Simulation summary

ordered Cd0.5Zn0.5Te in P-4m2, tetragonal was studied in r2SCAN+rVV10, where its EFG Vzz (Te) equals -4.90 ×10²¹ V/m² and its electric field gradient asymmetry η at the tellurium nucleus equals 0.59.
K14Fe4O13 in P21/c, monoclinic was studied in r2SCAN+U, where its Fe–O nearest-neighbor distance equals 1.87 angstrom and its K–O nearest-neighbor distance equals 2.55 angstrom.
ZnPdF4 in C2/c, monoclinic was studied in r²SCAN, where its stiffness coefficient c44 equals 48.0 GPa, its stiffness coefficient c55 equals 33.4 GPa, its stiffness coefficient c66 equals 30.9 GPa, its stiffness coefficient c15 equals -2.9 GPa, its stiffness coefficient c25 equals -3.2 GPa and its stiffness coefficient c35 equals -8.2 GPa.
Ni6RuPt in P4/mmm, tetragonal was studied in r²SCAN, where its net magnetization equals 0.89 μ_B/atom.
Within r2SCAN+rVV10, TlIn5S6 in P21/m is found to have an average partial charge on thallium by Bader partitioning of 0.65 e, an average partial charge on indium by Bader partitioning of 1.06 e and an average partial charge on sulfur by Bader partitioning of -0.99 e.
K5AsS4Br2 in Amm2, orthorhombic was studied in r2SCAN+rVV10, where its abs(CQ) for Br equals 40.5 MHz and its max. NQR freq. (Br) equals 20.3 MHz.
Ba2PdNbO6 in Fm-3m, cubic was studied in r²SCAN, where its shear elastic modulus equals 26.6 GPa, its modulus of elasticity in tension equals 75.6 GPa, its Poisson coefficient equals 0.42, its density equals 6.89 g cm⁻³, its inverse volume compressibility equals 156 GPa and its AU equals 44.
Within r²SCAN, Sr2Pd3Si2 in C2/m, monoclinic is found to have a CIELAB lightness L* of 72, an a* coordinate in CIELAB color space of 2, a yellowness (b*) of 5 and a colour coordinate C* (CIELAB) of 6.